Simulation summary

* Cu2P2Th [Pnma]: r²SCAN net magnetization 0.00 Bohr magnetons per atom
* Pd3Sr [Pm-3m]: r²SCAN net magnetization 0.00 Bohr magnetons per atom
* TiSi11N16 [P-4]: r²SCAN net magnetization 0.00 Bohr magnetons per atom
* Na2BaBiH [P4/mmm]: r²SCAN net magnetization 0.00 Bohr magnetons per atom
* Ga2O5Si [Pnnm]: r²SCAN net magnetization 0.00 Bohr magnetons per atom
* Ti2PTe2 [R-3m]: optB86b-vdW net magnetization 0.00 Bohr magnetons per atom
* Na2O2Zn [P2_1/c]: r²SCAN net magnetization 0.00 Bohr magnetons per atom
* B2O6Tl2Zr [R-3m]: r²SCAN net magnetization 0.00 Bohr magnetons per atom
* CsLaCdTe3 [Cmcm]: r2SCAN+rVV10 net magnetization 0.00 Bohr magnetons per atom
* LuNiSi3 [Cmmm]: r²SCAN net magnetization 0.00 Bohr magnetons per atom
* CaCoY2 [R3m]: r²SCAN net magnetization 0.00 Bohr magnetons per atom
* As2RbTa [I-42d]: r²SCAN net magnetization 0.00 Bohr magnetons per atom
* Li4HgP2 [Immm]: r2SCAN+rVV10 net magnetization 0.00 Bohr magnetons per atom
* H6MgTh [R-3m]: r²SCAN net magnetization 0.00 Bohr magnetons per atom
* AuPtSc2 [P4/mmm]: r²SCAN net magnetization 0.00 Bohr magnetons per atom
* CsNaO [Pnma]: r2SCAN+rVV10 net magnetization 0.00 Bohr magnetons per atom